Calculated properties

GeSi3Zr2 [C2, No. 5], keeping the Ti2GeSi3 lattice
functional: DFT (r2SCAN)
density of states within about 0.2 eV of the Fermi level: 0.278 states/eV per atom